crystal & case & method & remark & result \\
\hline
isolated Al⁰–Ar⁰ atom pair & energies in the center-of-mass system, classical scattering by the repulsive branch of the lowest state identified & scalar-relativistic MP2 & not checked against measurements; less sure, as one determinant describes the pair poorly & σ_m at 3000 eV 0.305 Å² \\
tetragonal (P42/nmc) HfO2 with Al on 6.25% of the cation sites and V on 6.25% of the cation sites & stress-free, one quasi-random Hf28Al2V2O64 cell & r2SCAN+rVV10 & the tetragonal cell is distorted, and is tetragonal only on average & effective number of nearest neighbors of Al 4.9; mean bond length at Al sites 1.869 Å; effective number of nearest neighbors of Hf 6.6; mean bond length at Hf sites 2.128 Å; effective number of nearest neighbors of V 4.0; mean bond length at V sites 1.734 Å \\
single Ag atom on freestanding 1T-HfSe₂ monolayer with two Se vacancies at nearest sites on opposite faces & - & rev-vdW-DF2 on r2SCAN+rVV10 geometries & the same calculation in r2SCAN+rVV10 missed its lab check; the empty opening is metastable & binding energy at the most stable site, relative to the free atom (positive = bound) 3.04 eV; saddle-point energy for passing through, measured from the free-atom limit -2.04 eV; most favourable site energy, adatom on the perfect sheet taken as zero -1.73 eV; transition-state energy of through-layer migration, adatom on the pristine layer as reference -0.73 eV \\
interstitial H in amorphous InGaZnO4 & charge +1, as a hydroxyl whose O is bonded to Ga at 1.98 Å, In at 2.21 Å, In at 2.54 Å, with the next O 2.26 Å from H & r2SCAN & a learned potential made the glass; this method's wavenumbers just missed their lab check & O-H stretching frequency in the harmonic approximation 3582 cm⁻¹; O–H bond length 0.975 Å; net atomic charge of H from Bader analysis 0.59 e \\
dissociation of adsorbed BI into adsorbed B and I on Mo(110) & - & r2SCAN+rVV10//rev-vdW-DF2 & not checked against measurements & reaction energy for separately adsorbed reactants and products -1.10 eV \\
N_O in amorphous In-Ga-Zn-O (In:Ga:Zn = 3:2:1) & O site with Ga–O = 2.00 Å and In–O = 2.15, 2.17, 2.23 Å before defect formation & HISS & a learned potential made the glass; not checked against measurements, and a related check on crystals missed; one site in one model & ΔE for filling V_O with ½N₂ (q = 0 → -1, E_F = E_CBM, negative if favorable) -0.05 eV; ΔE for filling V_O with ½N₂ (q = +2 → -1, E_F = E_CBM, negative if favorable) 0.01 eV \\
isolated Ca⁰–Te⁰ atom pair & lowest of the calculated electronic states & scalar-relativistic r2SCAN & - & highest occupied orbital eigenvalue ε_H at 0.6 Å -3.65 eV; highest occupied orbital eigenvalue ε_H at 0.7 Å -3.18 eV; highest occupied orbital eigenvalue ε_H at 0.8 Å -3.81 eV; highest occupied orbital eigenvalue ε_H at 0.9 Å -4.71 eV; highest occupied orbital eigenvalue ε_H at 1 Å -4.17 eV; highest occupied orbital eigenvalue ε_H at 1.1 Å -3.02 eV \\
tetragonal (P4mm) PbTiO₃(001) sandwiched between RuO₂-terminated SrRuO₃(001) electrodes under short-circuit conditions & film: 17 cation layers, termination: PbO, biaxial strain: -2%, electrodes: SrRuO₃ (cubic perovskite) strained to the film, model: abrupt single-domain, layer order: interface to interface in the direction of P & r2SCAN+rVV10 & not checked against measurements & cation–anion polar displacement along the film normal in cation plane 7 0.49 Å; cation–anion polar displacement along the film normal in cation plane 8 0.38 Å; cation–anion polar displacement along the film normal in cation plane 9 0.48 Å; cation–anion polar displacement along the film normal in cation plane 10 0.38 Å; cation–anion polar displacement along the film normal in cation plane 11 0.48 Å; cation–anion polar displacement along the film normal in cation plane 12 0.38 Å \\
amorphous Ga-Zn-O with Ga:Zn = 2:1 & Ga atom (bonded to 4 O at 1.83 to 1.91 Å) (the higher in coupling of 2 such), quenched, defect-free, sample ID 2 & HSE06 on r2SCAN geometries & such values missed their lab check; a learned potential made the glass & ⁷¹Ga C_Q -15.0 MHz \\
gas-phase dissociative electron attachment e⁻ + BMe(AsH3) → B(AsH3) + CH3⁻ & - & PBE0-D3(BJ)//ωB97X-D3(BJ) & not checked against measurements; a ground state's spin is unsure & thermochemical reaction threshold ΔE(0 K) 3.69 eV \\
gaseous 2-butyne & C atom (bonded to 2 C; one of 2 alike), isolated molecule & RPBE ΔSCF on r2SCAN+rVV10 geometries & - & C 1s XPS binding energy on the vacuum scale with single-line experimental calibration 290.00 eV; shift in C 1s core ionisation energy relative to carbon attached to 4 H in CH₄ gas -0.84 eV \\
a-In–Ga–Zn–O with cation ratio In:Ga:Zn = 3:1:2 & O atom (bonded to 4 Zn; 3.17 Å from the defect) at an O vacancy (charge +2; the missing O was bonded to 1 In, 1 Ga and 2 Zn; nearest metals Zn at 2.0 Å, Zn at 2.3 Å, In at 2.6 Å, Ga at 2.6 Å and In at 3.3 Å) & r2SCAN & not checked against measurements; a learned potential made the glass; without the cell's charged background, about 0.2 eV higher per unit of positive charge; with the core hole its sign may differ & initial-state chemical shift of the O 1s binding energy from its mean in the defect-free film 0.25 eV; initial-state O 1s core-level binding energy shift relative to the same atom in the defect-free structure 0.25 eV \\
amorphous SiO₂ surface with 4.1 OH groups per nm² & band of the N-C stretch of CH2 bonded to C and N (mixed with the N-C stretch of CH3 bonded to N; skeletal bend at Hf bonded to two N and two O; 2 modes per cell) at the reacting site after the step O-H* + O-Hf(NEtMe)3* → (O)2Hf(NEtMe)2* + HNEtMe (earlier: Hf(NEtMe)4 binds at O-H and loses NEtMe as HNEtMe), in-plane cell area of 1.5 nm² & r2SCAN+rVV10 & such values missed their lab check in r2SCAN+rVV10; one small patch, and a learned potential made the glass; the product may have lower forms & harmonic wave number of the lowest-energy mode in the band 1163 cm⁻¹; highest harmonic frequency in the band 1181 cm⁻¹; ν̃_harm (E ⊥ surface) 1180 cm⁻¹; harmonic wavenumber for an electric field parallel to the surface 1169 cm⁻¹ \\
(011̄2) surface of α-AlF₃ at its pentacoordinate site & reaction Al(NH2)3* → Al vacancy + Al(NH2)3(g) at a top Al atom (originally bonded to 5 F), surface area of 1.92 nm² per cell & rev-vdW-DF2//r2SCAN+rVV10 & not checked against measurements; a state may be metastable & energy to desorb the etch product 4.98 eV \\
Ti occupying a Sc site at the coincidence-site-lattice Σ3 (112)[11̄0] symmetric tilt boundary in L1_2 Al₃Sc & A = 1.64 nm² per solute & RPBE & not checked against measurements; the cut leaves faces that lie above the crystal's plain ones & change in Griffith work of interfacial separation per solute atom (Rice-Wang, negative if embrittling), solute kept at the site where cleavage finds it 0.63 eV \\
gaseous AlF2Cl & name: chlorodifluoroaluminium & B2GP-PLYP-D3(BJ)//ωB97X-D3(BJ) & - & vertical ionization potential 12.81 eV; IE_ad 12.16 eV \\
wz-AlN:Ca,Zr with 8.33% Ca and 8.33% Zr as percentages of all cation sites & σ = 0, Al₄₀Ca₄Zr₄N₄₈ SQS (one configuration), homogeneous P reversal, wurtzite → h-BN-like → inverted wurtzite & HSE06 on r2SCAN+rVV10 geometries & not checked against measurements & energy barrier to polarisation reversal, ΔE_b 191.1 meV per formula unit \\
OH-terminated amorphous Al₂O₃ (7.2 OH nm⁻²) & reaction O-H* + SiH3Cl → O-SiH2Cl* + H2, 1.11 nm² slab cell, gas phase at 10 Pa & transition-state theory on HSE06-D3(BJ)//r2SCAN+rVV10 & r2SCAN+rVV10 missed its lab check on sticking probabilities; a higher saddle may lie on the way; includes a surface proton's move; one patch of a glass that a learned potential made; other bonds change too; the slab has a lower form; with estimated vibrations & base-10 logarithm of the per-site net rate in s⁻¹ at 150 °C, assuming no competing reactions -1.5; base-10 logarithm of the per-site net rate in s⁻¹ at 250 °C, assuming no competing reactions -1.2; base-10 logarithm of the per-site net rate in s⁻¹ at 350 °C, assuming no competing reactions -1.0; base-10 logarithm of the per-site net rate in s⁻¹ at 450 °C, assuming no competing reactions -0.9 \\
CH₃CHCCCH₂* → CH₃CCCCH₂* + H* step on ruthenium/silicon-terminated CsCl-type RuSi(110) & - & RPBE//rev-vdW-DF2 & not checked against measurements & reaction energy for separately adsorbed reactants and products 1.03 eV \\
rutile cell of 8 TiO₂ formula units with 2 Ti replaced with Ga and 1 O atom removed & lowest-energy config. found, film: (110), biaxial strain: +2%, SG P1, axes: ideal rutile with a ≤ b, single domain, const. strain, T = 0 K & LDA & the same calculation in r2SCAN+rVV10 missed its lab check; for one orientation of the dopants; the cell is polar, so this may be a frozen ferroelectric's response; undoped rutile TiO2 comes out much too soft & lowest principal static dielectric constant 41.8; intermediate principal static dielectric constant 56.2; largest eigenvalue of the static dielectric tensor 73.3 \\
r-TiO₂ (rutile phase) & monodomain P42/mnm phase in a (001) film, in-plane lattice taken 25% of the way from unstrained to that of IrO₂, ideal rutile axes a ≤ b, fixed cell at 0 K & r2SCAN+rVV10 with PBEsol's Born charges and ε∞ & this method missed its lab check; functionals disagree over twofold along one direction; undoped rutile TiO2 comes out much too soft & mean static relative permittivity 264; static dielectric constant perpendicular to the film 355; static ε_r (E ∥ a) 219; static dielectric constant along b 219; static ε_r along c 355 \\
gas-phase reaction [Ag(OMe)]2 → 2 Ag(OMe) & - & a collision-limit estimate on ωB97M(2)//PBE0-D3(BJ) & not checked against measurements & maximum possible log10 k∞ at 200 °C, k∞ in s⁻¹ -2.0; maximum possible log10 k∞ at 300 °C, k∞ in s⁻¹ 1.5; maximum possible log10 k∞ at 400 °C, k∞ in s⁻¹ 4.0 \\
pristine NiAl(110) & surface Ni atom (bonded to 6 Al and 4 Ni, and to C and S of the adsorbate; 0.1 Å below the adsorbate-free surface's top heavy atom) beside intact adsorbed COS, adsorbate coverage of 1.08 per nm² & RPBE ΔSCF on r2SCAN+rVV10 geometries & its lab check passed, but had no case like this; at best metastable, as a reacted form is lower & binding energy E_b of the nickel 2p3/2 level with respect to the Fermi energy after calibration to one experimental line 852.59 eV; Ni 2p3/2 CLS relative to the substrate component -0.29 eV \\
gas-phase silylation reaction MoO₂Cl₂ + Si₂H₆ → MoO₂(SiH₃)Cl + SiH₃Cl & - & ωB97X-D3(BJ) & - & Si-Cl bond length in the second product (bond formed by the reaction) 2.05 Å; Si–Cl Mayer bond order in the second product (new bond) 1.13; Si Hirshfeld charge (product 2) 0.34 e \\